First-principles data

monoclinic Mo8W2Nb (C2/m) (-1.2% biaxial strain in the (001) plane) was studied in PBEsol, where its atomic volume equals 15.3 A^3/atom.